First-principles data

Within ωB97M-V/SMD//B3LYP-D4, Y(OH)F(H2O)-OY(OH)2(H2O) (solvent: water) (before any attack on the bond shown by the dash) is found to have a Y-O Wiberg bond order (bond to the leaving group) of 0.48, an intrinsic atomic orbital charge on the central Y of 1.62 e, an intrinsic atomic orbital charge on the leaving O of -0.84 e, a HOMO energy of -10.507 eV and a LUMO energy (may be a diffuse state) of 0.458 eV.